Simulation summary

gaseous Ga(EtCp)Me2⁻ (doublet, anion of: (ethylcyclopentadienyl)dimethylgallium) was studied in ωB97X-D3(BJ), where its lowest methyl ligand spin population (Hirshfeld) equals 0.09 and its highest Hirshfeld spin population on one methyl ligand equals 0.10.